Simulation summary

* 4H-SiC (P63mc), Si on C's site next to interstitial F, 4H polytype, charge 0, spin 1/2, on the hexagonal site of C, about Cs symmetry, nucleus: Si with 3 C at 1.84 to 1.91 Å, 1 F at 2.07 Å and 1 Si at 2.22 Å, 2.22 Å from the atom with the most spin: DFT-HSE06 (remark: this charge is never the stable one; the isotropic part lacks core polarization) smallest-magnitude principal value of the ²⁹Si hyperfine tensor -32.4 MHz, ²⁹Si principal hyperfine coupling constant (intermediate in magnitude) -32.4 MHz, silicon-29 hyperfine interaction along the principal axis of strongest coupling -75.3 MHz
* one boron atom incorporated on the nickel sublattice of NiAl at 1.4 Å below the aluminum-terminated (100) face, B relaxes off the site: RPBE on rescaled rev-vdW-DF2 geometries (remark: the same calculation in rev-vdW-DF2 missed its lab check on pure metals) E_seg (vs. equivalent site 4.3 Å deep, negative when this site is preferred) -1.77 eV
* bixbyite indium(III) oxide, Ga(In)-Ga(In) complex, charge +1, spin 1/2, on the In site with 6 O at a mean 2.18 Å and the In site with 6 O at a mean 2.19 Å, about C1 symmetry, nucleus: O with 4 In at 2.13 to 2.27 Å, 2.65 Å from the atom with the most spin: DFT-HSE06 ¹⁷O Fermi contact term -11.3 MHz, anisotropic ¹⁷O hyperfine coupling constant b (A∥ = a + 2b) -13.8 MHz, CQ(¹⁷O) -1.27 MHz, ηQ 0.49, Voronoi spin population of the atom 0.076 electrons, l = 0 projected spin population in the atom's PAW sphere 0.002 electrons
* tetragonal molybdenum disilicide (I4/mmm), brittle cleavage on a (001) plane containing an interstitial carbon layer, C11b structure, 2.44 C per nm² or 1 per 4 primitive cells of the plane, neutral cell, cut between atomic planes 1.33 Å apart, with Si outermost on both sides: r2SCAN+rVV10 on r2SCAN geometries (remark: not checked against measurements) change in rigid work of separation per C atom relative to the pure crystal -2.93 eV, critical stress σc for rigid cleavage, estimated at the r²SCAN peak-stress opening 31.4 GPa, relative change in peak traction compared with the pure crystal, estimated at the r2SCAN peak opening -13.6 %
* amorphous In-Ga oxide (In:Ga = 1:2), Ga atom (bonded to 4 O at 1.79 to 1.90 Å), defect-free, quenched sample 6: LAK on r2SCAN geometries (remark: such values missed their lab check; a learned potential made the glass; the sign means little, as η is near 1) C_Q(⁷¹Ga) -28.0 MHz
* cubic iridium (Fm-3m), atomic H adsorbate on the (111)-oriented surface, unreconstructed, with the B step (close-packed, with a triangular microfacet), on the vicinal (332) surface with terraces 12.5 Å wide, one H per 8.1 Å of step, with H at the step, bonded to 1 Ir of the step's edge: DFT-PBEsol (remark: not checked against measurements) relative energy ΔE with respect to the most favorable terrace site -0.04 eV
* bare monoclinic HfO2(001), ordered monolayer of the thiol C11H22S (R-SH → RS* + H*, R = undec-10-enyl, H* on a surface anion): BEEF-vdW on rev-vdW-DF2 geometries (remark: not checked against measurements; the surface may rebuild to a lower form; a small difference, which magnifies errors; at one density or more, includes a rearrangement of the surface) ΔE per added molecule (2.53 → 3.79 molecules/nm², ΔE < 0 favorable) -0.8 eV
* Pr-doped tetragonal (P42/nmc) ZrO2 with Pr on 18.8% of cation sites and compensating vacancies on 4.69% of O sites, stress-free, one quasi-random Zr26Pr6O61 cell: r2SCAN+rVV10 (remark: the tetragonal cell is distorted, and is tetragonal only on average; nearer to cubic than to tetragonal) volumetric mass density 6.204 g cm⁻³, effective frequency of the polar lattice vibrations 250 cm^-1
* dissociation of adsorbed Si3H8 into SiH3SiH2SiH2* and H* on Si-terminated TaSi2(10-12) bearing 7.9 CH3O per nm², 1.53 nm² cell: RPBE//rev-vdW-DF2 (remark: the surface itself rearranges; the layer rearranges into a lower form than its reference; an adsorbed state may be short-lived; it may split as it lands; the layer has a lower arrangement that the search missed; counts from the reactant's rearranged layer; the top may be too high, as its layer is in a higher form than the reactant's; the search may have missed a lower arrangement of the layer; may include a further rebuilding of the surface; getting through the layer probably has a higher barrier; the reactant is unbound in this method, so this means little) Ea from the adsorbed reactant 2.30 eV
* macedonite (PTO), Li(Ti): DFT-HSE06 (remark: this charge state isn't settled) nearest-neighbor Li-O distance (charge state -1) 2.00 Å, off-center displacement of Li (charge state -1) 0.19 Å, nearest-neighbor Li-O distance (charge state -3) 1.94 Å, off-center displacement of Li (charge state -3) 0.21 Å
* GeS2 in the amorphous state, one H2O molecule, at one cell's bottleneck, centred 2.45 Å from the nearest atom of the undisturbed glass, closest contact H to S 2.22 Å: transition-state theory on r2SCAN+rVV10 (remark: not checked against measurements; a learned potential made the glass; uncertain by an order of magnitude or more; a real film may be far more permeable) log10 of that cell's dilute-gas permeability in mol/(m s Pa) at 200 °C -15.0, log10 of that cell's dilute-gas permeability in mol/(m s Pa) at 400 °C -15.0
* amorphous Al2O3 surface bearing 7.2 OH per square nanometre, etch step *Al + *OH + HI(g) → *Al-I + H2O(g) (HI turning OH into H2O), 1.11 nm² cell: r2SCAN+rVV10 (remark: one patch of a glass that a learned potential made; other bonds change too; the surface is metastable, as it has a lower form) length of the newly formed Al-I bond in the product 2.54 Å
* SiO2(101) (α-cristobalite, 4.9 Si–CH3 nm⁻²), O atom (in O4Ru; bonded to Ru, and to Si of the surface) of reacted RuO4 (turned into CH3O4Ru (with CH3 from the slab, on Si)), coverage 0.61 per nm²: HSE06 ΔSCF on r2SCAN+rVV10 geometries (remark: its lab check passed, but had no case like this; other products may be lower) O 1s binding energy (referenced to the vacuum level of the adsorbate-free surface, calibrated to one measured line) 536.53 eV, O 1s core-level shift with respect to the substrate line -0.22 eV
* Na2Si2O5 in the amorphous state, one He atom, at one cell's lowest site, centred 2.31 Å from the nearest atom of the undisturbed glass, closest contact He to Na 2.35 Å, at rest: r2SCAN+rVV10 (remark: a learned potential made the glass) harmonic vibrational frequency of the guest's highest mode with the glass atoms frozen 240 cm^-1, rigid-host harmonic frequency ω of guest mode 2 (in descending order of frequency) 180 cm^-1, 3rd highest harmonic frequency of the guest (host atoms fixed) 90 cm^-1
* w-aluminum nitride, Zr(Al)-Zr(Al) complex, charge -1, spin 1/2, about Cs symmetry, nucleus: Zr with 5 N at 2.10 to 2.79 Å, part of the defect, 2.79 Å from the atom with the most spin: DD-PBE0 on HSE06 geometries (remark: not checked against measurements) quadrupolar coupling constant of ⁹¹Zr -27.7 MHz
* reaction CH2C(CH2)NC* → CH2CCH2* + CN* on Ni-terminated δ-Ni2Si(100) (axes b < a < c) precovered with 8.6 SiCl per nm², 1.05 nm² cell: rev-vdW-DF2 (remark: this method missed its lab check on clean surfaces' barriers; the layer has a lower arrangement that the search missed; the layer rearranges into a higher form than its reference, and a lower one may exist; it binds differently on the clean surface) ΔEa,app (covered − clean), with gas-phase reference states 3.50 eV
* perovskite-phase SrTiO3 with Na occupying 2 of the Sr sites and Ta occupying 2 of the Ti sites in 8 formula units, one quasi-random cell, stress-free, space group Cm, pseudocubic axes a ≤ b ≤ c, single domain at 0 K and fixed strain: DFT (LDA) (remark: the same calculation in r2SCAN+rVV10 missed its lab check; the field probably drives it into or near another form; the cell is polar, so this may be a frozen ferroelectric's response; omits the quantum motion that keeps real SrTiO3 non-polar) ΔD/(ε0 ΔE) along c between E = ±1 MV/cm 179, polarization change ΔP from 0 to 1 MV/cm along the stiffer of the ±c directions 8.04 μC/cm2, dielectric energy density at 1 MV/cm along the stiffer of the ±c directions 3.64 J/cm³, field-induced polarization at 1 MV/cm along c (softer field polarity) 23.40 μC/cm2, energy storage density at 1 MV/cm in the softer direction along the c axis 12.10 J/cm³
* transition state of the gas-phase abstraction Rh(EtCp)(CO)2 + OH → Rh(cyclo[C(CH2CH2)CHCHCHCH])(CO)2 + H2O, doublet path: ωB97X-D3(BJ) imaginary frequency magnitude 1147 cm^-1, Hirshfeld partial charge summed over the first reactant's atoms 0.16 e, net spin population on the first reactant fragment 0.40
* Al at the coincidence-site interface formed by Ru(0001) and low (α) quartz SiO2(0001) with O termination, one solute atom per 0.82 nm², matched at 13:4 surface cells, rotated by 13.9°, SiO2 strained by -0.9% and -0.9%: RPBE (remark: not checked against measurements; an idealized interface, with no sites tried inside the SiO2; may depend strongly on the coverage) min E_seg vs. substitutional solute in bulk Ru (E_seg < 0: segregation favored) -2.37 eV
* amorphous In-Ga-Zn oxide (In:Ga:Zn = 1:2:1), Ga atom (bonded to 4 O; 3.00 Å from the defect) at an O vacancy holding one H (charge -1; as H on metal; the missing O was bonded to 1 In, 1 Ga and 1 Zn; nearest metals Zn at 1.7 Å, Ga at 1.9 Å, In at 2.6 Å, Ga at 3.0 Å and Ga at 3.4 Å): HSE06 on r2SCAN geometries (remark: such values missed their lab check; a learned potential made the glass; it may ionize in a larger cell; metals trap two of the electrons, and in HSE06 such forms are almost never as stable as charge +1) C_Q(⁷¹Ga) -20.0 MHz
* monoclinic zirconium dioxide (P2_1/c), Ti(Zr)-Si(Zr) complex, charge -1, spin 1/2, about C1 symmetry, nucleus: Ti with 7 O at 2.01 to 2.37 Å and 1 Si at 2.84 Å, part of the defect and with the most spin: DD-PBE0 on HSE06 geometries (remark: transition-metal guests' couplings missed their lab check; the orbital term is left out, and may be large) ⁴⁷Ti anisotropic hyperfine coupling b (A∥ = a + 2b) 16.5 MHz
* amorphous In-Ga-Zn oxide (In:Ga:Zn = 3:1:2), O atom (bonded to 2 In, 1 Ga and 1 Zn; 3.24 Å from the defect) at an O vacancy holding two H (charge +2; as one H on metal and a hydroxyl; the missing O was bonded to 4 In; nearest metals In at 2.1 Å, In at 2.3 Å, In at 2.3 Å, In at 2.6 Å and Ga at 3.5 Å): LAK on r2SCAN geometries (remark: such values missed their lab check; a learned potential made the glass) ¹⁷O quadrupole coupling C_Q (eQV_zz/h) 3.72 MHz
* Ni(dmap) adsorbed on Al-terminated Ni2Al3(10-11), dmap: 1-dimethylamino-2-propoxide: optB88-vdW//rev-vdW-DF2 (remark: the same calculation in rev-vdW-DF2 missed its lab check) E_f [Ni(s)/CH4(g)/H2O(g)/NH3(g)/H2(g) references] 1.37 eV
* HfSiO4 (I41/amd), Sb on Hf's site, net spin 1 μB at charge 0 and 0 μB at charge -1: HISS (remark: one charge is never the lowest (negative U); this method missed its lab check) (0/-) thermodynamic transition level above the valence band edge 3.77 eV, (0/-) thermodynamic transition level below the conduction band edge 4.44 eV